Task: estimate the r2SCAN meta-GGA result for ZrGeSb in P4/nmm.
Answer: D<sub>calc</sub> 7.46 g cm⁻³, energy relative to the most stable decomposition products 2 meV per atom, atomization energy per atom 4.69 eV per atom and DOS(E<sub>F</sub>) 0.32 per eV per atom

Q: What does r2SCAN+rVV10 give for rock-salt SrTe in Fm-3m?
A: The D<sub>calc</sub> is 4.83 g cm⁻³, the energy relative to the most stable decomposition products is -338 meV per atom and the atomization energy per atom is 4.26 eV per atom.
Experiment gives it a density of 4.83 g/cm³ (rock-salt) and a cohesive energy of 165 kcal/mol.

Q: What does r2SCAN meta-GGA give for Nb<sub>4</sub>InC<sub>2</sub>As in P-6m2?
A: The D<sub>calc</sub> is 8.03 g cm⁻³, the energy relative to the most stable decomposition products is 13 meV per atom, the atomization energy per atom is 6.41 eV per atom and the DOS(E<sub>F</sub>) is 0.42 per eV per atom.

Q: What does r2SCAN meta-GGA give for BaGa<sub>2</sub>Ge<sub>2</sub>O<sub>8</sub> in C2/c?
A: The D<sub>calc</sub> is 4.44 g cm⁻³, the energy relative to the most stable decomposition products is 16 meV per atom and the atomization energy per atom is 5.14 eV per atom.

Task: estimate the r2SCAN meta-GGA result for Sr<sub>17</sub>ScCu<sub>18</sub>P<sub>18</sub> in P-3m1.
Answer: D<sub>calc</sub> 4.88 g cm⁻³, energy relative to the most stable decomposition products 28 meV per atom, atomization energy per atom 4.01 eV per atom and DOS(E<sub>F</sub>) 0.18 per eV per atom

Task: estimate the r2SCAN+rVV10 result for rock-salt SnSb.
Answer: D<sub>calc</sub> 7.02 g cm⁻³, energy relative to the most stable decomposition products 6 meV per atom, atomization energy per atom 3.14 eV per atom and DOS(E<sub>F</sub>) 0.37 per eV per atom
In the lab, it shows a density of 6.94 g/cm³ (B1).

Task: estimate the HSE06 hybrid DFT result for Hf2InN in P63/mmc.
Answer: D<sub>calc</sub> 12.03 g cm⁻³ and energy relative to the most stable decomposition products -35 meV per atom

Task: estimate the r2SCAN meta-GGA result for LuThRh<sub>8</sub>B<sub>8</sub> in P-4m2.
Answer: D<sub>calc</sub> 10.33 g cm⁻³, energy relative to the most stable decomposition products 39 meV per atom, atomization energy per atom 6.36 eV per atom and DOS(E<sub>F</sub>) 0.39 per eV per atom

Q: What does DFT (PBEsol) give for CuNbO<sub>3</sub> in C2/m?
A: The D<sub>calc</sub> is 4.91 g cm⁻³ and the energy relative to the most stable decomposition products is 35 meV per atom.

Q: What does DFT-LDA give for Hf3ZrN in Cm?
A: The D<sub>calc</sub> is 11.98 g cm⁻³, the energy relative to the most stable decomposition products is 50 meV per atom and the DOS(E<sub>F</sub>) is 0.44 per eV per atom.

Q: What does r2SCAN meta-GGA give for CaLaFeVO6 in Pc?
A: The D<sub>calc</sub> is 5.53 g cm⁻³, the energy relative to the most stable decomposition products is 30 meV per atom, the atomization energy per atom is 6.13 eV per atom and the DOS(E<sub>F</sub>) is 0.20 per eV per atom.

Q: What does r2SCAN+D4 give for Tb2SBr2 in R-3m?
A: The D<sub>calc</sub> is 6.39 g cm⁻³, the energy relative to the most stable decomposition products is -45 meV per atom and the DOS(E<sub>F</sub>) is 0.30 per eV per atom.

Q: What does r2SCAN meta-GGA give for SrAu<sub>5</sub>Cd in I-4m2?
A: The D<sub>calc</sub> is 13.63 g cm⁻³, the energy relative to the most stable decomposition products is 4 meV per atom, the atomization energy per atom is 3.32 eV per atom and the DOS(E<sub>F</sub>) is 0.33 per eV per atom.

Q: What does r2SCAN meta-GGA give for TiTa<sub>3</sub>Nb<sub>3</sub> in P2<sub>1</sub>/m?
A: The D<sub>calc</sub> is 11.53 g cm⁻³, the energy relative to the most stable decomposition products is 29 meV per atom, the atomization energy per atom is 6.81 eV per atom and the DOS(E<sub>F</sub>) is 1.46 per eV per atom.

Q: What does r2SCAN meta-GGA give for SmRh<sub>3</sub>B in Pm-3m?
A: The D<sub>calc</sub> is 10.50 g cm⁻³, the energy relative to the most stable decomposition products is -54 meV per atom and the DOS(E<sub>F</sub>) is 0.57 per eV per atom.

Q: What does r2SCAN meta-GGA give for Lu<sub>17</sub>Al<sub>6</sub>VO<sub>36</sub> in P1?
A: The D<sub>calc</sub> is 8.53 g cm⁻³, the energy relative to the most stable decomposition products is 43 meV per atom and the atomization energy per atom is 7.01 eV per atom.